{"compound": "AlMoTiN", "space_group": "P-3m1", "method": "r2SCAN+SOC", "density of states N(E) averaged over approximately EF ± 0.4 eV [states/eV per atom]": 0.599}
{"compound": "LiLa2MoO6", "space_group": "P21/c", "system": "N substituting for O (site 2 of 3), 1 in 24", "method": "HSE06", "unit cell dimension a [Å]": 5.582, "unit-cell parameter b [Å]": 5.780, "lattice constant c [Å]": 9.617, "ΔV/V (per-atom volumes) [%]": 0.691}
{"compound": "Cd2STe", "space_group": "I-42d", "system": "Cd_i^0 center, 40-atom supercell, elemental reference states", "method": "PBEsol", "E_form [eV]": 2.00}
{"compound": "(110)-oriented SnIn2 surface", "space_group": "C2/m", "system": "t_film = 8.4 Å", "method": "PBEsol", "γ_surf [J/m²]": 0.42}
{"compound": "Ba2Au3Zn4Ge", "space_group": "P-4m2", "system": "neutral Zn vacancy (site 2 of 3), 30-atom cell", "method": "PBEsol", "density of states N(E) averaged over approximately EF ± 0.4 eV [states/eV per atom]": 0.461}
{"compound": "Mo", "space_group": "Im-3m", "system": "Cd_Mo center, site fraction 1/32", "method": "HSE06", "remark": "doubtful", "density of states N(E) averaged over approximately EF ± 0.4 eV [states/eV per atom]": 0.445}
{"compound": "RhTeBr", "space_group": "P21/m", "method": "LDA", "remark": "doubtful: the gap is so narrow that the bands may be inverted", "directionally averaged hole effective mass (harmonic mean) [m0]": 0.348}
{"compound": "(100)-oriented PtMg2SrSi surface", "space_group": "I4mm", "system": "t_film = 4.4 Å", "method": "HSE06", "theoretical band gap [eV]": 0.00}
{"compound": "Al6CuNi3Pt2", "space_group": "Cm", "system": "Co_Pt center (next to 8 Al, 1 Cu, 4 Ni and 1 Pt), site fraction 1/6", "method": "SG4", "density of states N(E) averaged over approximately EF ± 0.4 eV [states/eV per atom]": 0.354}
{"compound": "NiY2Si2", "space_group": "C2/m", "method": "r2SCAN", "remark": "doubtful: it includes the strain energy of another functional's geometry", "E_f [eV/atom]": -0.86}
{"compound": "VGe", "space_group": "P213", "method": "PBEsol", "density of states N(E) averaged over approximately EF ± 0.2 eV [states/eV per atom]": 0.536}
{"compound": "(11-20)-oriented beta-USi2 surface", "space_group": "P6/mmm", "system": "t_film = 8.0 Å", "method": "HSE06", "remark": "doubtful", "vacuum work function [eV]": 3.77, "observed": "USi2 (phase not stated): work function 3 eV (thermionic emission)"}